First-principles data

According to r2SCAN ΔSCF on r2SCAN+rVV10 geometries, a surface Pt atom (bonded to H and 9 Pt; level with the adsorbate-free surface's top heavy atom; one of 4 alike) beside reacted SiH2Cl2 (split into Cl2Si (on Pt) and 2 × H (on Pt)) on adsorbate-free Pt (111) facet (θ = 0.94 nm⁻²) (remark: its lab check passed, but had no case like this; other products may be lower) has a core-level Pt 4f7/2 binding energy (from the Fermi level, calibrated to one measured line) of 70.88 eV, a core-level Pt 4f7/2 binding-energy shift (relative to the substrate's own line) of -0.18 eV, an initial-state part of the Pt 4f7/2 shift (relative to the substrate's own line) of -0.39 eV and a final-state (screening) part of the Pt 4f7/2 shift (relative to the substrate's own line) of 0.21 eV.